{"formula": "gas-phase dissociative ionization e⁻ + Ta(NtBu)(NEtMe) → Ta(NEtMe) + NtBu⁺ (rearranged) + 2 e⁻", "xc": "PBE0-D3(BJ)//ωB97X-D3(BJ)", "remark": "not checked against measurements", "thermodynamic threshold energy at 0 K [eV]": 11.75}
{"formula": "gas-phase dipolar dissociation e⁻ + ScCl3(C2H4) → ScCl3⁻ + C2H4⁺ + e⁻", "xc": "r²SCAN-D4//ωB97X-D3(BJ)", "remark": "not checked against measurements", "thermodynamic threshold energy at 0 K [eV]": 9.18}
{"formula": "electron-induced loss of a singly charged chlorine cation from gas-phase WCl2(OH) leaving neutral WCl(OH) and 2 free electrons", "xc": "PBE0-D3(BJ)//ωB97X-D3(BJ)", "remark": "not checked against measurements; a ground state's spin is unsure", "thermodynamic threshold energy at 0 K [eV]": 17.49}
{"formula": "gas-phase dissociative ionization e⁻ + Al(nPr)Cl2 → AlCl2 + nPr⁺ (rearranged) + 2 e⁻", "xc": "CCSD(T)//ωB97X-D3(BJ)", "remark": "not checked against measurements", "thermodynamic threshold energy at 0 K [eV]": 10.68}
{"formula": "electron-induced heterolysis WF4(NH2) → WF4⁺ + NH2⁻ in the gas phase", "xc": "r²SCAN-D4//ωB97X-D3(BJ)", "remark": "not checked against measurements", "thermodynamic threshold energy at 0 K [eV]": 11.84}
{"formula": "gas-phase electron-impact dissociative ionization e + MoHCl → MoH⁺ + Cl + 2e", "xc": "ωB97M-V//ωB97X-D3(BJ)", "remark": "not checked against measurements", "thermodynamic threshold energy at 0 K [eV]": 11.44}
{"formula": "dissociative ionization of gaseous FeF(CO)3 to FeF(CO)2⁺ + CO + 2e⁻ by electron impact", "xc": "r²SCAN-D4//ωB97X-D3(BJ)", "remark": "not checked against measurements; a ground state's spin is unsure", "thermodynamic threshold energy at 0 K [eV]": 9.29}
{"formula": "gas-phase dissociative ionization e⁻ + AlBr3(NCMe) → AlBr3⁺ + MeCN + 2 e⁻", "case": "NCMe: acetonitrile", "xc": "B2GP-PLYP-D3(BJ)//ωB97X-D3(BJ)", "remark": "not checked against measurements", "thermodynamic threshold energy at 0 K [eV]": 11.63}